Calculated properties

monoclinic P21/c ZrO₂ with uncompensated V_O on 3.12% of the O sites, in-plane lattice fixed to that of the (001)-oriented polar phase under +2% biaxial strain, own lowest-energy orientation, Zr₃₂O₆₂ supercell
functional: r²SCAN+rVV10
mean Bader net atomic charge on oxygen: -1.34 e